DFT results

Crystal & Space group & System & Functional & Result \\
\hline
Mg₂In₂Te₅ & P3̄m1 & T/K = 300 & r2SCAN+rVV10 & κ_lat (a axis) 2.2 W/(m·K); κ_lat (b axis) 2.2 W/(m·K); lattice thermal conductivity along the c axis 0.63 W/(m·K) \\
Y2S3 & Pnma & at 300 K & r²SCAN & κ_lat (a axis) 3.0 W/(m·K); κ_lat (b axis) 4.8 W/(m·K); lattice thermal conductivity along the c axis 3.2 W/(m·K) \\
NiCoF4 & Cmmm & at 600 K & r2SCAN+U & lattice thermal conductivity (kL) 5.8 W/(m·K); phonon thermal conductivity of the isotopically pure crystal 5.8 W/(m·K); lattice contribution to the thermal conductivity with 100 nm grains 4.9 W/(m·K); lattice component of thermal diffusivity 1.7 mm²/s; volumetric heat capacity at constant volume 3.47 MJ/(m³ K); heat-capacity-weighted anharmonic linewidth (% of frequency) 4.4 \\
PdTiTeO₆ & P3̄1c & T/K = 300 & r²SCAN & κ_lat (a axis) 9.5 W/(m·K); κ_lat (b axis) 9.5 W/(m·K); lattice thermal conductivity along the c axis 7.6 W/(m·K) \\
Sr₆TeSe₅ & C2/m & T/K = 300 & r2SCAN+rVV10 & κ_lat (a axis) 7.6 W/(m·K); κ_lat (b axis) 6.8 W/(m·K); lattice thermal conductivity along the c axis 7.7 W/(m·K) \\
yttrium sesquitelluride & Fddd & T/K = 600 & r2SCAN+rVV10 & lattice thermal conductivity (kL) 1.5 W/(m·K); phonon thermal conductivity of the isotopically pure crystal 1.5 W/(m·K); lattice contribution to the thermal conductivity with 100 nm grains 1.0 W/(m·K); lattice component of thermal diffusivity 1.2 mm²/s; volumetric heat capacity at constant volume 1.19 MJ/(m³ K); heat-capacity-weighted anharmonic linewidth (% of frequency) 2.3 \\
Ca₅Si₂N₆ & C2/m & T/K = 300 & r²SCAN & κ_lat (a axis) 2.4 W/(m·K); κ_lat (b axis) 1.7 W/(m·K); lattice thermal conductivity along the c axis 1.9 W/(m·K) \\
CaScO(BO3) & Pnma & at 300 K & r²SCAN & κ_lat (a axis) 2.5 W/(m·K); κ_lat (b axis) 4.2 W/(m·K); lattice thermal conductivity along the c axis 2.8 W/(m·K) \\
NaGeO(AsO4) & C2/c & at 600 K & r²SCAN & lattice thermal conductivity (kL) 3.1 W/(m·K); phonon thermal conductivity of the isotopically pure crystal 3.1 W/(m·K); lattice contribution to the thermal conductivity with 100 nm grains 2.7 W/(m·K); lattice component of thermal diffusivity 0.91 mm²/s; volumetric heat capacity at constant volume 3.39 MJ/(m³ K); heat-capacity-weighted anharmonic linewidth (% of frequency) 4.7 \\
PbSb2O6-type strontium metaantimonate & - & T/K = 600 & r²SCAN & lattice thermal conductivity (kL) 5.0 W/(m·K); phonon thermal conductivity of the isotopically pure crystal 5.0 W/(m·K); lattice contribution to the thermal conductivity with 100 nm grains 4.0 W/(m·K); lattice component of thermal diffusivity 1.9 mm²/s; volumetric heat capacity at constant volume 2.62 MJ/(m³ K); heat-capacity-weighted anharmonic linewidth (% of frequency) 2.2 \\
Ta₂Ru₃Sn₂ & R3m & T/K = 300 & r²SCAN & lattice thermal conductivity (kL) 10 W/(m·K); phonon thermal conductivity of the isotopically pure crystal 11 W/(m·K); lattice contribution to the thermal conductivity with 100 nm grains 6.2 W/(m·K); lattice component of thermal diffusivity 4.7 mm²/s; volumetric heat capacity at constant volume 2.24 MJ/(m³ K); heat-capacity-weighted anharmonic linewidth (% of frequency) 0.56 \\
RbPt₂S₃ & R3̄m & T/K = 300 & r²SCAN & lattice thermal conductivity (kL) 2.6 W/(m·K); phonon thermal conductivity of the isotopically pure crystal 2.7 W/(m·K); lattice contribution to the thermal conductivity with 100 nm grains 2.0 W/(m·K); lattice component of thermal diffusivity 1.7 mm²/s; volumetric heat capacity at constant volume 1.53 MJ/(m³ K); heat-capacity-weighted anharmonic linewidth (% of frequency) 1.3 \\
KSb(PO₄)₂ & R3̄ & T/K = 300 & r²SCAN & κ_lat (a axis) 2.8 W/(m·K); κ_lat (b axis) 2.8 W/(m·K); lattice thermal conductivity along the c axis 0.77 W/(m·K) \\
CaCuO₂ & Cmcm & T/K = 600 & r²SCAN & κ_lat (a axis) 2.5 W/(m·K); κ_lat (b axis) 3.5 W/(m·K); lattice thermal conductivity along the c axis 5.2 W/(m·K) \\
alpha-calcium zinc phosphate & - & T/K = 300 & r²SCAN & κ_lat (a axis) 2.6 W/(m·K); κ_lat (b axis) 2.1 W/(m·K); lattice thermal conductivity along the c axis 2.2 W/(m·K) \\
marcasite-type ruthenium diphosphide & Pnnm & T/K = 600 & r²SCAN & κ_lat (a axis) 19 W/(m·K); κ_lat (b axis) 19 W/(m·K); lattice thermal conductivity along the c axis 20 W/(m·K) \\